Calculated properties

| formula | method | remark | result |
|---|---|---|---|
| SrHBr(001) [P4/nmm]/RuAs2(101) [Pnnm] heterostructure | r2SCAN+rVV10 with HSE06 band edges | - | valence offset (film less substrate) -2.13 eV; conduction offset (film less substrate) 1.65 eV |
| V2AlC(0001) [P63/mmc] on a BN(110) [F-43m] substrate | r2SCAN+rVV10 | this method failed a lab check: work of separation | work of separation 3.80 J/m² |
| Fd-3m LiGa(111) on P-3m1 Sm2O2S(0001) | r2SCAN+rVV10 | this method failed a lab check: work of separation | work of separation 0.789 J/m² |
| Pd(100) [Fm-3m] on a Bi2SiO5(110) [Cmc21] substrate | r2SCAN+rVV10 | - | shortest distance across 2.16 Å; interface dipole 1.10 eV |